DFT results

With MS1, we obtain for the (100) LiO$_3$ surface (Imm2) (thickness t = 6.8 Å) (remark: doubtful: it includes the strain energy of another functional's geometry) a surface energy per unit area of 0.27 J/m². Calculations on the (010) SrCuMnTe$_3$ surface (P2$_1$/m) (thickness t = 4.1 Å) with MACE-MPA-0 (machine-learned potential) yield a surface energy per unit area of 0.18 J/m². With HSE06 hybrid DFT, we obtain for the (110) Ir$_4$PtAl$_5$ surface (P4/mmm) (thickness t = 8.3 Å) (remark: doubtful: it includes the strain energy of another functional's geometry) a surface energy per unit area of 2.25 J/m². Calculations on the (100) surface of Ir3CuZn4 (I4/mmm) (6.3 Å film) with r2SCAN meta-GGA yield a surface energy per unit area of 1.83 J/m².